Calculations on monoclinic CsCrUO6(OH)·H2O (#14) with r2SCAN shifted to the HSE06 gap yield a direct optical absorption onset E_onset at 1 μm⁻¹ of 3.90 eV, a computed absorption threshold measured from the band-gap energy of 0.01 eV, a direct optical absorption onset E_onset at 10 μm⁻¹ of 4.15 eV, a 589 nm absorption coefficient due to k-conserving transitions of 0.00 per μm and a theoretical maximum power conversion efficiency of a 0.5 μm thick solar cell from direct absorption of 0.1 %.
With r2SCAN shifted to the HSE06 gap, we obtain for Rb3EuV2O8 (P-3m1) a direct optical absorption onset E_onset at 1 μm⁻¹ of 3.50 eV, a computed absorption threshold measured from the band-gap energy of 0.05 eV, a direct optical absorption onset E_onset at 10 μm⁻¹ of 3.64 eV, a 589 nm absorption coefficient due to k-conserving transitions of 0.00 per μm and a theoretical maximum power conversion efficiency of a 0.5 μm thick solar cell from direct absorption of 1.2 %.
Calculations on tetragonal ordered K0.5Na0.5OH (#140) with r2SCAN shifted to the HSE06 gap yield a direct optical absorption onset E_onset at 1 μm⁻¹ of 5.64 eV, a computed absorption threshold measured from the band-gap energy of 0.23 eV, a direct optical absorption onset E_onset at 10 μm⁻¹ of 6.42 eV, a 589 nm absorption coefficient due to k-conserving transitions of 0.00 per μm and a theoretical maximum power conversion efficiency of a 0.5 μm thick solar cell from direct absorption of 0.0 %.
Calculations on orthorhombic CdAgCs2Cl5 (#36) with r2SCAN+rVV10 shifted to the HSE06 gap yield a direct optical absorption onset E_onset at 1 μm⁻¹ of 4.37 eV, a computed absorption threshold measured from the band-gap energy of 0.47 eV, a direct optical absorption onset E_onset at 10 μm⁻¹ of 6.01 eV, a 589 nm absorption coefficient due to k-conserving transitions of 0.00 per μm and a theoretical maximum power conversion efficiency of a 0.5 μm thick solar cell from direct absorption of 0.0 %.
Calculations on Rb2Tl2PbBr6 (C2/m) with r2SCAN shifted to the HSE06 gap with spin–orbit coupling yield a direct optical absorption onset E_onset at 1 μm⁻¹ of 3.20 eV, a computed absorption threshold measured from the band-gap energy of 0.10 eV, a direct optical absorption onset E_onset at 10 μm⁻¹ of 3.38 eV, a 589 nm absorption coefficient due to k-conserving transitions of 0.00 per μm and a theoretical maximum power conversion efficiency of a 0.5 μm thick solar cell from direct absorption of 2.7 %.
Calculations on monoclinic CaV3P4O14 (#14) with r2SCAN+U shifted to the HSE06 gap yield a direct optical absorption onset E_onset at 1 μm⁻¹ of 4.69 eV, a computed absorption threshold measured from the band-gap energy of 0.66 eV, a direct optical absorption onset E_onset at 10 μm⁻¹ of 5.43 eV, a 589 nm absorption coefficient due to k-conserving transitions of 0.00 per μm and a theoretical maximum power conversion efficiency of a 0.5 μm thick solar cell from direct absorption of 0.0 %.
Calculations on triclinic ordered K0.5Na0.5NpBr4 (#2) with r2SCAN+rVV10 shifted to the HSE06 gap yield a direct optical absorption onset E_onset at 1 μm⁻¹ of 3.29 eV, a computed absorption threshold measured from the band-gap energy of 0.11 eV, a direct optical absorption onset E_onset at 10 μm⁻¹ of 3.67 eV, a 589 nm absorption coefficient due to k-conserving transitions of 0.00 per μm and a theoretical maximum power conversion efficiency of a 0.5 μm thick solar cell from direct absorption of 2.2 %.
With r2SCAN shifted to the HSE06 gap, we obtain for monoclinic HoNa2IO6 (#14) (remark: 4f levels left out) a direct optical absorption onset E_onset at 1 μm⁻¹ of 5.02 eV, a computed absorption threshold measured from the band-gap energy of 0.35 eV, a direct optical absorption onset E_onset at 10 μm⁻¹ of 5.70 eV, a 589 nm absorption coefficient due to k-conserving transitions of 0.00 per μm and a theoretical maximum power conversion efficiency of a 0.5 μm thick solar cell from direct absorption of 0.0 %.
Calculations on monoclinic Cs5H3I2 (#12) with r2SCAN+rVV10 shifted to the HSE06 gap yield a direct optical absorption onset E_onset at 1 μm⁻¹ of 3.82 eV, a computed absorption threshold measured from the band-gap energy of 0.02 eV, a direct optical absorption onset E_onset at 10 μm⁻¹ of 4.48 eV, a 589 nm absorption coefficient due to k-conserving transitions of 0.00 per μm and a theoretical maximum power conversion efficiency of a 0.5 μm thick solar cell from direct absorption of 0.2 %.
Calculations on triclinic KFe(HSO4)(SO4)·2H2O (#1) with r2SCAN+U shifted to the HSE06 gap yield a direct optical absorption onset E_onset at 1 μm⁻¹ of 6.27 eV, a computed absorption threshold measured from the band-gap energy of 2.01 eV, a direct optical absorption onset E_onset at 10 μm⁻¹ of 7.29 eV, a 589 nm absorption coefficient due to k-conserving transitions of 0.00 per μm and a theoretical maximum power conversion efficiency of a 0.5 μm thick solar cell from direct absorption of 0.0 %.
With r2SCAN+rVV10 shifted to the HSE06 gap, we obtain for monoclinic Cs4As2O5 (#8) a direct optical absorption onset E_onset at 1 μm⁻¹ of 3.92 eV, a computed absorption threshold measured from the band-gap energy of 0.04 eV, a direct optical absorption onset E_onset at 10 μm⁻¹ of 4.28 eV, a 589 nm absorption coefficient due to k-conserving transitions of 0.00 per μm and a theoretical maximum power conversion efficiency of a 0.5 μm thick solar cell from direct absorption of 0.1 %.
With r2SCAN+U shifted to the HSE06 gap, we obtain for rhombohedral VBe2CsF8 (#148) a direct optical absorption onset E_onset at 1 μm⁻¹ of 6.15 eV, a computed absorption threshold measured from the band-gap energy of 2.34 eV, a direct optical absorption onset E_onset at 10 μm⁻¹ of 7.44 eV, a 589 nm absorption coefficient due to k-conserving transitions of 0.00 per μm and a theoretical maximum power conversion efficiency of a 0.5 μm thick solar cell from direct absorption of 0.0 %.
Calculations on triclinic C13H15NO5 (#2) with r2SCAN+rVV10 shifted to the HSE06 gap yield a direct optical absorption onset E_onset at 1 μm⁻¹ of 3.50 eV, a computed absorption threshold measured from the band-gap energy of 0.09 eV, a direct optical absorption onset E_onset at 10 μm⁻¹ of 3.53 eV, a 589 nm absorption coefficient due to k-conserving transitions of 0.00 per μm and a theoretical maximum power conversion efficiency of a 0.5 μm thick solar cell from direct absorption of 1.2 %.
Calculations on orthorhombic DyNaSiO4 (#62) with r2SCAN shifted to the HSE06 gap (remark: 4f levels left out) yield a direct optical absorption onset E_onset at 1 μm⁻¹ of 6.64 eV, a computed absorption threshold measured from the band-gap energy of 0.62 eV, a direct optical absorption onset E_onset at 10 μm⁻¹ of 7.44 eV, a 589 nm absorption coefficient due to k-conserving transitions of 0.00 per μm and a theoretical maximum power conversion efficiency of a 0.5 μm thick solar cell from direct absorption of 0.0 %.
With r2SCAN shifted to the HSE06 gap, we obtain for trigonal TiPdTeO6 (#163) a direct optical absorption onset E_onset at 1 μm⁻¹ of 3.15 eV, a computed absorption threshold measured from the band-gap energy of 0.05 eV, a direct optical absorption onset E_onset at 10 μm⁻¹ of 3.17 eV, a 589 nm absorption coefficient due to k-conserving transitions of 0.00 per μm and a theoretical maximum power conversion efficiency of a 0.5 μm thick solar cell from direct absorption of 3.1 %.
With r2SCAN+rVV10 shifted to the HSE06 gap, we obtain for triclinic C18H13Cl2NO3 (#2) a direct optical absorption onset E_onset at 1 μm⁻¹ of 3.65 eV, a computed absorption threshold measured from the band-gap energy of 0.04 eV, a direct optical absorption onset E_onset at 10 μm⁻¹ of 3.65 eV, a 589 nm absorption coefficient due to k-conserving transitions of 0.00 per μm and a theoretical maximum power conversion efficiency of a 0.5 μm thick solar cell from direct absorption of 0.7 %.